Simulation summary

* rhombohedral SnSiC2 (R3m), +2.4% equibiaxial strain in (0001), other strain components zero: PET-OMAD-S (machine-learned potential) lowest optical phonon at the zone centre (negative if imaginary) 168.9 cm⁻¹
* Ga3TeSeS, sheet, +1.5% biaxial strain in its plane: PBE ionization potential 5.36 eV